h-boron nitride, (Al_B–C_B) defect complex, q = 0, C1, experimental lattice constants by HSE => mean distance from C to 2 N neighbours (for the defect's C) 1.386 Å